{"formula": "BiCdBaF(1 0 0) surface", "sg": "P4/nmm, no. 129", "case": "film thickness 4.6 Å", "xc": "GAM", "calculated bandgap energy [eV]": 0.2}
{"formula": "MoTa₂Ge₂Si₄(0 0 1) surface", "sg": "C2, no. 5", "case": "film thickness 6.6 Å", "xc": "HISS+SOC", "calculated bandgap energy [eV]": 0.0}
{"formula": "Sn₂Pd₂Y(1 0 0) surface", "sg": "P4/nmm, no. 129", "case": "film thickness 6.6 Å", "xc": "HSE06 hybrid DFT", "calculated bandgap energy [eV]": 0.0}
{"formula": "dicadmium stannate (Cd₂SnO₄)", "sg": "C2/m, no. 12", "case": "(1 0 0) face, film thickness 10.0 Å", "xc": "r2SCAN meta-GGA", "calculated bandgap energy [eV]": 1.3}